| Crystal | Symmetry | System | Functional | Remark | k_stretch(Li–O) for the 3 nearest O atoms [eV/Å²] | Radial spring constant between lithium and the 4th to 6th closest oxygen atoms [eV/Å²] |
|---|---|---|---|---|---|---|
| ZnInGaO4 (indium gallium zinc oxide) | R3m, no. 160 | Li at the In position, ordered structure, -2 charge state | PBEsol | rough, as an atom is too loosely held to be harmonic | -0.5 | -0.7 |